DFT results

Task: estimate the RPBE result for a (2 1 0)-oriented surface of orthorhombic MgPt₂ (space group Pnma).
Answer: E_ads(dissociated CH₄, adjacent fragments, RPBE) 0.55 eV

Task: estimate the RPBE result for a (0 0 1)-oriented surface of tetragonal BNNdNi (space group P4/nmm).
Answer: E_ads(dissociated CH₄, adjacent fragments, RPBE) 1.44 eV

Task: estimate the RPBE result for a (0 0 1)-oriented surface of tetragonal GdSbZr (space group I4/mmm).
Answer: E_ads(dissociated CH₄, adjacent fragments, RPBE) 0.54 eV

Task: estimate the RPBE result for a (1 0 3)-oriented surface of tetragonal Ni₂P₂Pr (space group I4/mmm).
Answer: E_ads(dissociated CH₄, adjacent fragments, RPBE) 1.53 eV

Task: estimate the RPBE result for a (1 1 0)-oriented surface of tetragonal PPd₄ (space group P-42₁c).
Answer: E_ads(dissociated CH₄, adjacent fragments, RPBE) 0.87 eV